Simulation summary

When Mg₃P₂ in R3̄c is calculated with DFT-r2SCAN, the average Bader volume of Mg is 6.8 Å^3 and the average Bader volume of P is 41.7 Å^3.
We ran DFT-r2SCAN on Fe₂IrCu in Cmmm and found that its average Bader volume of Fe is 10.5 Å^3, its average Bader volume of Ir is 18.1 Å^3 and its average Bader volume of Cu is 11.9 Å^3.
When ZrZnAl₂ in P4/mmm is calculated with DFT-r2SCAN, the average Bader volume of Zr is 15.9 Å^3, the average Bader volume of Zn is 17.8 Å^3 and the average Bader volume of Al is 16.6 Å^3.
When Ba₆Pt₃Sb in P2₁/m is calculated with DFT-r2SCAN, the average Bader volume of Ba is 32.7 Å^3, the average Bader volume of Pt is 44.7 Å^3 and the average Bader volume of Sb is 55.6 Å^3.
We ran DFT-r2SCAN on monoclinic Y₂MoO₆ and found that its average Bader volume of Y is 12.2 Å^3, its average Bader volume of Mo is 9.3 Å^3 and its average Bader volume of O is 13.5 Å^3.
We ran DFT-r2SCAN on CsGaTiO₄ in Cm and found that its average Bader volume of Cs is 37.4 Å^3, its average Bader volume of Ga is 9.0 Å^3, its average Bader volume of Ti is 8.4 Å^3 and its average Bader volume of O is 18.6 Å^3.
When Hf₂ZrInC in P4/mmm is calculated with DFT-r2SCAN, the average Bader volume of Hf is 16.4 Å^3, the average Bader volume of Zr is 15.7 Å^3, the average Bader volume of In is 29.4 Å^3 and the average Bader volume of C is 14.6 Å^3.
We ran DFT-r2SCAN on FeNiSn₄ in P4/mcc and found that its average Bader volume of Fe is 13.8 Å^3, its average Bader volume of Ni is 13.9 Å^3 and its average Bader volume of Sn is 21.6 Å^3.